Ca2LuSe2S (P-3m1) by DFT (r2SCAN) => calculated density 5.25 g/cm³, formation energy with respect to competing phases 53 meV per atom, cohesive energy of the solid 4.94 eV/atom, D(E<sub>F</sub>) 0.21 per eV per atom
Dy-Sc-Hf-Ru compound DyScHfRu<sub>3</sub> (No. 99) by DFT-PBEsol => calculated density 11.23 g/cm³, D(E<sub>F</sub>) 0.52 per eV per atom
GaSbSe (No. 62) by r2SCAN+rVV10 => calculated density 5.64 g/cm³, formation energy with respect to competing phases 18 meV per atom, cohesive energy of the solid 3.28 eV/atom
thallium nickel manganese oxide (Tl<sub>2</sub>NiMnO<sub>6</sub>) (No. 146) by r2SCAN+U => calculated density 8.72 g/cm³, formation energy with respect to competing phases 74 meV per atom
OP<sub>2</sub>Si<sub>2</sub> (No. 164) by r2SCAN+rVV10 => calculated density 2.46 g/cm³, formation energy with respect to competing phases 76 meV per atom, cohesive energy of the solid 4.88 eV/atom
scandium aluminum fluoride (ScAlF<sub>6</sub>) (No. 148) by DFT (r2SCAN) => calculated density 2.97 g/cm³, formation energy with respect to competing phases -5 meV per atom, cohesive energy of the solid 5.68 eV/atom
yttrium diselenide (No. 129) by vdW-DF-cx => calculated density 6.11 g/cm³, D(E<sub>F</sub>) 0.16 per eV per atom
scandium aluminum germanide (Sc<sub>3</sub>Al<sub>8</sub>Ge) (No. 12) by DFT (r2SCAN) => calculated density 3.44 g/cm³, formation energy with respect to competing phases 30 meV per atom, cohesive energy of the solid 4.18 eV/atom, D(E<sub>F</sub>) 0.34 per eV per atom